{"compound": "monoclinic B2La2N2PdRh", "space_group": "C2", "method": "r2SCAN", "cell volume per atom [Å³/atom]": 14}
{"compound": "monoclinic Co2CuFeGe8La4", "space_group": "Cm", "method": "PBEsol", "cell volume per atom [Å³/atom]": 19}